DFT results

Crystal	Space group	System	Functional	Result
InZnPtBa	R3m	-	PBEsol	calculated E_g 0.0 eV
Ni2Rh7	P-31m	(10-10) face, 7.9 Å thick film	r²SCAN	WF 4.4 eV